First-principles data

When K2HgO2 [I4/mmm] is calculated with GLLB-SC, the theoretical band gap is 4.72 eV. When Ga_Sn in SnSbPS₆ [R3] (sublattice concentration 1/4) is calculated with PBE+D3(BJ), the lattice constant a is 6.185 Å, the lattice constant c is 19.54 Å, the mean distance from the doped site to its 6 nearest neighbours is 2.513 Å and the change in volume per atom is -2.108 %.